Calculated properties

Task: estimate the DFT (r2SCAN) result for Cs$_2$Rb$_2$K$_3$NaS$_4$ [Fmm2, no. 42].
Answer: average volume per atom 33.7 Å^3/atom

Task: estimate the DFT (r2SCAN) result for AuAlSSe [I2$_1$2$_1$2$_1$, no. 24].
Answer: average volume per atom 22.4 Å^3/atom

Task: estimate the OFR2 result for TiMoSi2 [Immm].
Answer: mean density of states in a window of roughly ±0.2 eV centred on E$_F$ 0.576 states/eV per atom and average Fermi velocity 5.069 10⁵ m/s

Q: What does r2SCAN+D3(BJ)-ATM give for zinc-blende ZnS (+4.5% shear strain between [110] and [001])?
A: The computed min. direct gap is 2.599 eV.
Experiment gives unstrained ZnS (sphalerite, F-43m) a band gap of 3.6 eV.

Q: What does HSEsol give for 3R-TaSe$_2$ [R3m, no. 160]?
A: The mean density of states in a window of roughly ±0.2 eV centred on E$_F$ is 0.639 states/eV per atom and the average Fermi velocity is 3.345 10⁵ m/s.

Task: estimate the r2SCAN+D3(BJ)-ATM result for LuAsO$_4$ [I4$_1$/a, no. 88].
Answer: E$_{form}$ -2.62 eV atom⁻¹

Task: estimate the DFT (r2SCAN) result for ScZrRu2 [P4/mmm].
Answer: ρ$_{ab}$ (phonon-limited, 300 K) 3.611 μΩ cm, ρ$_c$ (phonon-limited, 300 K) 4.039 μΩ cm, electron-phonon coupling strength λ 0.115 and conduction-electron mean free path at 300 K 34.16 nm

Task: estimate the hybrid DFT (HSE06) result for CsLaMo$_2$O$_8$ [P$\bar{3}$m1, no. 164].
Answer: computed E$_{gap}$ 5.65 eV

Q: What does PET-OMAD-S (machine-learned potential) give for Ti$_2$RuZn [P4/mmm, no. 123] (-2% uniaxial strain along [001])?
A: The strain-induced change in total energy is 2.305 meV atom⁻¹ and the uniaxial tensile stress (negative in compression) is -2.452 GPa.

Q: What does rev-vdW-DF2 give for 4H-SnS2 [P63mc] (-1% biaxial strain in the (0001) plane)?
A: The strain-induced change in total energy is 2.216 meV atom⁻¹ and the average of the two in-plane principal stresses (tension taken as positive) is -1.491 GPa.

Q: What does DFT-PBEsol give for K$_2$HgSnSe$_4$ [I$\bar{4}$2m, no. 121] (-1.5% biaxial strain in the (001) plane)?
A: The strain-induced change in total energy is 1.975 meV atom⁻¹ and the average of the two in-plane principal stresses (tension taken as positive) is -0.782 GPa.

Q: What does hybrid DFT (HSE06) give for In2Ga2AsP3 [P3m1] (on the lattice of In2Al2AsP3)?
A: The lowest ω$_{opt}$(Γ) (< 0 if imaginary) is 45.17 cm^-1.